r2SCAN on HSE06 geometries gives Zr on Si's site next to interstitial Cu in alpha-quartz SiO2 [P3221] (charge +2, spin 1/2, about C1 symmetry, nucleus: Cu with 4 O at 1.88 to 2.28 Å, part of the defect and with the most spin) (remark: not checked against measurements; the sign means little, as η is near 1) a nuclear quadrupole coupling constant e²qQ/h of ⁶³Cu of 61.3 MHz.